DFT results

Calculations on GaZnRuNi (space group F-43m, no. 216) with r2SCAN meta-GGA yield a G-modulus of 84.5 GPa, a Young's modulus of 222 GPa, a Poisson's coefficient ν of 0.31, a crystallographic density Dx of 9.71 g/cm3, a bulk modulus (K) of 197 GPa and a universal anisotropy index A^U of 0.56. With r2SCAN meta-GGA, we obtain for double perovskite ScSr2SbO6 (space group P21/c, no. 14) a G-modulus of 88.5 GPa, a Young's modulus of 224 GPa, a Poisson's coefficient ν of 0.27, a crystallographic density Dx of 5.58 g/cm3, a bulk modulus (K) of 159 GPa and a universal anisotropy index A^U of 0.04. Experiment gives ScSr2SbO6 (tetragonal) a density of 5.49 g/cm³. Calculations on DyCsGeI6 (space group P312, no. 149) with r²SCAN+rVV10 yield a G-modulus of 3.8 GPa, a Young's modulus of 10.3 GPa, a Poisson's coefficient ν of 0.34, a crystallographic density Dx of 4.31 g/cm3, a bulk modulus (K) of 8.6 GPa and a universal anisotropy index A^U of 4.5. Calculations on In2Pd4Y3 (space group C2/m, no. 12) with r2SCAN meta-GGA yield a G-modulus of 28.7 GPa, a Young's modulus of 77.7 GPa, a Poisson's coefficient ν of 0.35, a crystallographic density Dx of 7.90 g/cm3, a bulk modulus (K) of 83.9 GPa and a universal anisotropy index A^U of 0.69. With r²SCAN+rVV10, we obtain for TaNi2Te3 (space group P21/m) a G-modulus of 19.9 GPa, a Young's modulus of 50.7 GPa, a Poisson's coefficient ν of 0.27, a crystallographic density Dx of 8.28 g/cm3, a bulk modulus (K) of 30.8 GPa and a universal anisotropy index A^U of 2.8. With r2SCAN meta-GGA, we obtain for YCu3O6H6Cl3 (space group P-3m1, no. 164) a G-modulus of 28.8 GPa, a Young's modulus of 75.4 GPa, a Poisson's coefficient ν of 0.31, a crystallographic density Dx of 3.66 g/cm3, a bulk modulus (K) of 65.2 GPa and a universal anisotropy index A^U of 0.71. Calculations on Sr4GaSi3 (space group Pmm2) with r2SCAN meta-GGA yield a G-modulus of 32.8 GPa, a Young's modulus of 78.4 GPa, a Poisson's coefficient ν of 0.20, a crystallographic density Dx of 3.66 g/cm3, a bulk modulus (K) of 42.7 GPa and a universal anisotropy index A^U of 0.16. Calculations on Ag2CuPt (space group R3m, no. 160) with r2SCAN meta-GGA yield a G-modulus of 49.0 GPa, a Young's modulus of 133 GPa, a Poisson's coefficient ν of 0.35, a crystallographic density Dx of 12.9 g/cm3, a bulk modulus (K) of 150 GPa and a universal anisotropy index A^U of 1.2.